{"compound": "Hg1 K2 Si1 Te4", "space_group": "P4_2/mcm", "system": "P-42m-type order, 0% pairs of dissimilar atoms", "method": "SevenNet-0 (machine-learned potential)", "bulk modulus B_0 [GPa]": 16}
{"compound": "MgCd2F6", "space_group": "P-31m", "system": "on the lattice of MgZn2F6", "method": "CHGNet 0.3.0 (machine-learned potential)", "bulk modulus B_0 [GPa]": 139}
{"compound": "Pb5SnSe3S3", "space_group": "P4/mmm", "method": "DFT-LDA", "bulk modulus B_0 [GPa]": 62}
{"compound": "Au2 Cd1 Ge1 Te4", "space_group": "Amm2", "method": "MACE-MPA-0 (machine-learned potential)", "bulk modulus B_0 [GPa]": 36}
{"compound": "Au1 O2 Sb1", "space_group": "C2/m", "method": "SevenNet-l3i5 (machine-learned potential)", "bulk modulus B_0 [GPa]": 35}
{"compound": "B1 Mn2 Ta1", "space_group": "Cmcm", "method": "MACE-MPA-0 (machine-learned potential)", "bulk modulus B_0 [GPa]": 260}
{"compound": "Se4 Si1 Y5", "space_group": "I4/m", "method": "MACE-MPA-0 (machine-learned potential)", "bulk modulus B_0 [GPa]": 71}
{"compound": "carbon dioxide", "space_group": "P4_2/mnm", "method": "MACE-MPA-0+D3(BJ) (machine-learned potential)", "remark": "doubtful: it relaxed to a cell whose proportions differ from the given one's by over 8%", "bulk modulus B_0 [GPa]": 8, "observed": "CO2 (I, Pa-3): bulk modulus 6.1 GPa"}